* TlPu₃Br₈ (space group #166): HSE06 calculated band gap E_g 0.00 eV
* Rb₂GaWF₆ (space group #225): r2SCAN+U mean W spin magnetic moment including the spin polarization it induces 3 μ_B
* PaSiB (space group #187): r2SCAN plasma frequency ω_p 4.23 eV, v_F,rms 4.93 ×10⁵ m/s, ρλ 13.8 ×10⁻¹⁶ Ω m², smallest principal plasma frequency 3.65 eV, largest intraband plasma frequency 4.50 eV, product of resistivity and electron mean free path along the most favourable axis 13.0 ×10⁻¹⁶ Ω m²
* ErNiP (space group #194): r2SCAN unscreened intraband plasma energy 3.70 eV, minimum principal-axis bare plasma energy ħω_p,min 3.30 eV, ħω of the lowest plasmon 17.79 eV, localized surface plasmon resonance quality factor −ε_1/ε_2 at 633 nm 0.11, solar absorptance of an opaque sample 54 %, T_lum (film thickness 10 nm) 41 %